When GdScO3 in Pnma (+3% uniaxial strain along [100]) is calculated with DFT-PBE, the distance from scandium to the furthest atom in its first coordination sphere is 2.163 Å and the avg. transverse strain ε_T is -0.946 %.

We ran DFT-PBEsol on HfZr2CrF12 in R-3m ((0001) in-plane biaxial strain of +1.2%) and found that its lattice strain perpendicular to the (0001) planes is -2.116 %.